Compound & Case & Method & Molybdenum height increase Δh at 138.38 fs [Å] & Molybdenum height increase Δh at 174.38 fs [Å] & Molybdenum height increase Δh at 216.38 fs [Å] \\
\hline
bare Mo(110) & recoil ejection of Mo from the surface, kick along the outward normal to the Mo atom, which has 10 Mo-Mo bonds to the surface and is outermost, 0.84 nm² cell at 0 K, one trajectory after a recoil of 8.041 eV & r2SCAN molecular dynamics & 3.58 & 4.06 & 4.54 \\